With HSE06, we obtain for a Si dangling bond (backed by two Si and one Ge, a centre of the Pb family) with B in place of the Si near the interface of SiO2 on Si0.5Ge0.5(001) strained to Si (0.9 Å into the Si0.5Ge0.5 from interface 1) (remark: one site in one model) a spin-only total magnetic moment of the supercell, charge state 0 of 0.00 μB, a shortest bond length of the B atom, to Si, charge state 0 of 1.971 Å and a q_IAO(B), charge state 0 of -0.50 e.
With HSE06, we obtain for Ga on Hf's site near the interface of amorphous HfO2 on amorphous InGaZn4O7 (3.8 Å into the amorphous HfO2 from interface 1, at a site bonded to 7 O) (remark: one site in one model; its depth differs with its charge) a spin-only total magnetic moment of the supercell, charge state +1 of 0.00 μB, a shortest bond length of the Ga atom, to O, charge state +1 of 1.81 Å and a q_IAO(Ga), charge state +1 of 1.06 e.
Calculations on a regular Si-Si bond with added 2 H near the interface of SiO2 on Si(001) (model 2) (1.9 Å into the Si from interface 1) with HSE06 (remark: one site in one model; the defect moves or rebonds away from this site) yield a spin-only total magnetic moment of the supercell, charge state 0 of 0.00 μB.
With HSE06, we obtain for Re_Mo–V_Te complex in free-standing monolayer 2H-MoTe2 (remark: the spin is unsure; such sites, shapes and spins missed their lab check) a μ_spin, net, at charge -1 of 2 μB.
Calculations on a Ga dangling bond (backed by three As) with added H near the interface of HfO2 on GaAs(110) (0.9 Å into the GaAs from interface 1, the upper (110) face of GaAs against HfO2) with HSE06 (remark: one site in one model) yield a spin-only total magnetic moment of the supercell, charge state -2 of 0.00 μB.
Calculations on a single sulfur atom on a perfect, unsupported hexagonal SiO2 double layer (saddle-point configuration for penetration) with RPBE-D3(0) on r2SCAN+rVV10 geometries yield a net spin magnetisation of 2 μB.
Calculations on a Ga vacancy near the interface of Al2O3 on GaN(0001) (GaN (0001) Ga-face against Al2O3, interface 1, 6.1 Å into GaN, site bonded to 4 N) with HSE06 (remark: one site in one model) yield a spin-only total magnetic moment of the supercell, charge state 0 of 3 μB, a d_min(N–N) across the vacancy, q = 0 of 3.44 Å and a largest local magnetic moment by Hirshfeld analysis, on N, charge state 0 of 0.71 μB.
Calculations on interstitial H near the interface of nitrided SiO2 on 4H-SiC(11-20) (3.8 Å into the 4H-SiC from interface 2, bonded to 1 C + 1 Si at charge +1, bonded to 3 Si at charge -1) with HSE06 (remark: one site in one model) yield a spin-only total magnetic moment of the supercell, charge state 0 of 1 μB, a q_IAO(H), charge state 0 of 0.02 e and a largest local magnetic moment by Hirshfeld analysis, on H, charge state 0 of 0.28 μB.